With r²SCAN, we obtain for K3Cu4S8 (Imm2) a ratio of S(p) PDOS to total DOS at E_F of 89 %.